VTiGe$_4$ (C2/m); HSE06; density of states within about 0.2 eV of the Fermi level 0.389 states/eV per atom